Simulation summary

optB88-vdW//rev-vdW-DF2 run on MoCp(CO)2(NO) adsorbed on Mo(110) precovered with 9.1 NH per nm², 1.75 nm² cell (remark: the same calculation in rev-vdW-DF2 missed its lab check on clean surfaces; an adsorbed state may be short-lived; it may split as it lands) finished: weakening of adsorption relative to the clean surface (positive if weaker) = 0.95 eV
r2SCAN+rVV10//rev-vdW-DF2 run on Ru(dmbd)(CO)3 adsorbed on Ru(0001) precovered with 1.3 dmbd per nm², 1.59 nm² cell, dmbd: 2,3-dimethylbutadiene (remark: the same calculation in rev-vdW-DF2 missed its lab check on clean surfaces; a ligand is bound by another atom than usual; an adsorbed state may be short-lived) finished: weakening of adsorption relative to the clean surface (positive if weaker) = 0.07 eV